{"formula": "amorphous In-Zn oxide (In:Zn = 1:5)", "case": "O atom (bonded to 4 Zn; 3.62 Å from the defect) at interstitial H (charge -1; as H on metal; nearest metals Zn at 1.7 Å, In at 1.9 Å, In at 2.8 Å, Zn at 2.8 Å and Zn at 2.9 Å)", "xc": "r²SCAN", "remark": "not checked against measurements; a learned potential made the glass; usually not the lowest form at this charge; without the cell's charged background, about 0.2 eV higher per unit of positive charge; with the core hole its sign may differ", "initial-state O 1s core-level binding energy shift relative to the O average in the defect-free film [eV]": 0.18, "defect-induced initial-state shift in the O 1s binding energy of the same atom [eV]": 0.21}